Computed values

ZrCo<sub>2</sub>P<sub>2</sub> [P-3m1], (11-20) face, 7.3 Å film; HSE06 (remark: doubtful: it includes the strain energy of another functional's geometry); surface energy per unit area 2.01 J/m²
Rb<sub>2</sub>Ag<sub>2</sub>ZrS<sub>2</sub>Se<sub>2</sub> [C2], substitutional La on the Zr site (LaZr), 1 in 4; PET-OMat-S+D3(BJ) (machine-learned potential); substitutional energy 1.03 eV
MoPt<sub>4</sub> [I4/m], (100) face, 9.3 Å film; HSE06; vacuum work function 5.25 eV
Mo3Ir [Pm-3n], Hf substituting for Mo, 1 in 24; r2SCAN; substitutional energy -0.72 eV